Simulation summary

formula  space group  system  functional  calculated band gap [eV]  measured
simple cubic Sn  -  at 0.5 GPa  PW91  0.00  Sn (α, Fd-3m) at ambient pressure: band gap 0.0 eV (0 K)
ordered HgSe0.25Te0.5S0.25  Pm, No. 6  Pm order with 46% unlike pairs  optB88-vdW  0.00  -
In2AlN3  P-3m1, No. 164  -  PBE0@PBE  2.51  -
ordered K0.5Na0.5TaS3  P4/mmm, No. 123  at 4 GPa  LDA  0.00  -
zinc blende Si0.5Ge0.5  -  +3.6% biaxial strain in the (110) plane, other dimensions held  HSEsol  0.90  Si0.5Ge0.5 (alloy, amorphous): optical gap 1.43 eV (film, hydrogenated a-Si,Ge:H, about 50 at.% Ge, magnetron sputtered, Tauc plot)
Nb7HfN8  P2/m, No. 10  -  rSCAN  0.00  -
HfGe2SiO8  Imm2, No. 44  at 4 GPa  LDA  2.38  -
K2BaS2  P-3m1, No. 164  -  GW (G₀W₀@PBE)  4.23  -
B2NP  Amm2, No. 38  at 1 GPa  r²SCAN+D3(BJ)  1.06  -
Al2AsBi  P3m1, No. 156  on the lattice of Al2AsSb  r²SCAN  0.22  -
WZr3Si2Ge2  Pm  on the lattice of WTi3Si2Ge2  PBEsol  0.00  -
NbWC  R3m, No. 160  on the lattice of WMoC  WC  0.00  -